Calculated properties

α-Al2O3 in R-3c, N on O's site next to a vacancy of O, net spin 1 μB at charge +2 and 0 μB at charge +1, in a metastable form at charge +1 by HISS (remark: such values missed their lab check) → E_em^vert (e⁻ capture, initial q = +2) 5.07 eV, E_abs for electron photoemission to the conduction band from q = +1 (vertical) 8.42 eV, vertical transition energy for radiative hole capture, initial charge state +1 1.02 eV, vertical photoionization energy for hole emission from charge state +2 4.38 eV
gaseous Ru(CO)3(NMe3), name: tricarbonyl(trimethylamine)ruthenium by binary-encounter-Bethe (BEB) theory on G0W0 levels//ωB97X-D3(BJ) (remark: not checked against measurements) → k_ion (Maxwellian electrons, k_BT = 2 eV) 1.4e-15 m³/s, k_ion (Maxwellian electrons, k_BT = 3 eV) 8e-15 m³/s, k_ion (Maxwellian electrons, k_BT = 5 eV) 4.1e-14 m³/s, k_ion (Maxwellian electrons, k_BT = 10 eV) 1.9e-13 m³/s